rhombohedral Ba2Pt3O8 (space group R-3m); r2SCAN meta-GGA; ΔHf -1.4 eV atom⁻¹
IrZn16Ge8Si8As31 (space group P1); r²SCANh; ΔHf -0.2 eV atom⁻¹
Mn2Fe6GeAs7 (space group Pm); r2SCAN meta-GGA; compression modulus 82 GPa
hexagonal KBa2PCl2 (space group P6_3/mmc); r²SCAN+rVV10; compression modulus 27 GPa
orthorhombic Rb2CaSnO4 (space group Pbcn), (1 0 0) surface plane; r²SCAN+rVV10; electron affinity (semilocal DFT) -1.75 eV; semilocal ionization energy 1.46 eV
tetragonal Sr7PtSn8O24 (space group P4/mmm); r²SCANh; ΔHf -2.3 eV atom⁻¹
triclinic Sr2MnGe3(PO4)6 (space group P-1); r²SCANh; atomic volume 12 Å3/atom
hexagonal KSc32As28Te8 (space group P-6m2); r²SCAN+rVV10; density ρ 4.75 g/cm³; signed distance to the hull of all other phases (positive above) 43 meV/atom; E_coh per atom 5.01 eV atom⁻¹; density of states at the Fermi energy 0.15 per eV per atom